First-principles data

We ran r²SCAN+rVV10 on monoclinic Sn2AsSe4 (Cc) and found that its N(EF) is 0.12 per eV per atom. We ran r²SCAN+rVV10 on monoclinic Ti5Te6Se2 (C2/m) and found that its N(EF) is 0.37 per eV per atom.